intermetallic TaSn₂ (11-20) surface [P6₂22], 11.6 Å slab by OFR2 (remark: doubtful: it includes the strain energy of another functional's geometry) -> surface energy γ 1.25 J m⁻²
intermetallic Y₄Co₂NiGa [Pmm2] by PET-OMat-S (machine-learned potential) -> compression modulus 72 GPa
Fe₅Co₆Si (iron cobalt silicide) [Immm], Vac_Fe⁰ (site 2 of 3), cell size N_atoms = 24 by WC -> DOS near E_F (about ±0.4 eV) 0.600 states/eV per atom, spin polarization P close to the Fermi level -34.00 %, total magnetization of the cell 42.9 μB, largest atomic spin magnetic moment 2.867 μB
Pd₂NiSb₆ (palladium nickel antimonide) [P-31m], (10-10)-oriented surface, 11.4 Å slab by r2SCAN -> DOS near E_F (about ±0.2 eV) 0.529 states/eV per atom
Ta5Mo4Fe [P4/mmm], neutral Mo vacancy (14-fold site), 40-atom cell, from the pure elements by SevenNet-0 (machine-learned potential) -> E_form 2.40 eV
AgZn2InS4 [I-42m], Sb substituting for Zn, 1 in 10 by r2SCAN+D3(BJ) -> total magnetization of the cell 1 μB, largest atomic spin magnetic moment 0.312 μB
Hf₂Se₃ (hafnium selenide) [P-31c], Hfᵢ⁰, cell size N_atoms = 40 by HSEsol -> DOS near E_F (about ±0.4 eV) 0.394 states/eV per atom
intermetallic ZrRh₅Al₄ [P4/mmm] by HSE06 (remark: doubtful: it includes the strain energy of another functional's geometry) -> enthalpy of formation -1.28 eV/atom
AlB₂N₃ [Pm], Vac_Al⁰ (site 1 of 2), cell size N_atoms = 48 by r2SCAN (remark: doubtful) -> total magnetization of the cell 1 μB
ScInGaN₃ (scandium indium gallium nitride) [C2/m], Hᵢ⁰, cell size N_atoms = 24 by r2SCAN -> calculated largest gap near E_F 2.059 eV, calculated energy gap between occupied and unoccupied states 0.000 eV
sodium tellurite [P2₁/c] by HSE06 -> cell length a 4.960 Å, b 10.30 Å, c 6.884 Å
Sr₃Gd₄O₉ (strontium gadolinium oxide) [R3], Vac_Gd⁰ (site 2 of 4), relative to the pure elements, supercell of 32 atoms by r2SCAN (remark: doubtful: it includes the strain energy of another functional's geometry) -> E_form 11.78 eV